DFT results

Ta4WC5 (I4/m) was studied in PET-OMAD-S (machine-learned potential), where its lowest optical-branch frequency at the BZ center (negative for an imaginary mode) equals -62.96 1/cm. Within DFT (PBE), AlBAsSb (No. 160) is found to have a lowest optical-branch frequency at the BZ center (negative for an imaginary mode) of 63.73 1/cm. magnesium germanium nitride (MgGeN2) (No. 160) was studied in DFT (PBEsol), where its lowest optical-branch frequency at the BZ center (negative for an imaginary mode) equals 150.9 1/cm. ordered Ga0.8Al0.2As (No. 82) was studied in PET-OMat-S (machine-learned potential), where its lowest optical-branch frequency at the BZ center (negative for an imaginary mode) equals 85.45 1/cm. ordered Mg0.6Zn0.4O (No. 12) was studied in MACE-MPA-0 (machine-learned potential), where its lowest optical-branch frequency at the BZ center (negative for an imaginary mode) equals 120.8 1/cm. VNiSi (F-43m) was studied in MACE-MPA-0 (machine-learned potential), where its lowest optical-branch frequency at the BZ center (negative for an imaginary mode) equals 195.2 1/cm. Within DFT (PBE), AlZnPdSc (No. 216) is found to have a lowest optical-branch frequency at the BZ center (negative for an imaginary mode) of 103.7 1/cm. Within DFT (PBE), Pd6Ge2Si (No. 189) is found to have a lowest optical-branch frequency at the BZ center (negative for an imaginary mode) of 59.19 1/cm. Within DFT (PBE), GeCu2O4 (No. 121) is found to have a lowest optical-branch frequency at the BZ center (negative for an imaginary mode) of 98.30 1/cm. Within MACE-MPA-0 (machine-learned potential), Cu2Ni2Co (No. 139) is found to have a lowest optical-branch frequency at the BZ center (negative for an imaginary mode) of 113.3 1/cm. Within MACE-MPA-0+D3(BJ) (machine-learned potential), ordered Sn0.75Si0.25S2 (No. 12) is found to have a lowest optical-branch frequency at the BZ center (negative for an imaginary mode) of 66.92 1/cm. Within PET-OMat-S (machine-learned potential), PtTiSi2 (No. 31) is found to have a lowest optical-branch frequency at the BZ center (negative for an imaginary mode) of 88.22 1/cm.